Simulation summary

With PET-OMat-S (machine-learned potential), we obtain for Ti₅V₃Al₂N₆ (titanium vanadium aluminum nitride) in P3m1, #156 a bulk modulus K of 201 GPa.

Calculations on Cu₃BiSe₄ (copper bismuth selenide) in Pmn2₁, #31 with SevenNet-l3i5 (machine-learned potential) yield a bulk modulus K of 58 GPa.

With PBEsol, we obtain for Ta5Mo3 in C2/m a bulk modulus K of 233 GPa.

With PBEsol, we obtain for TlK₂PO₄ in Imm2, #44 a bulk modulus K of 34 GPa.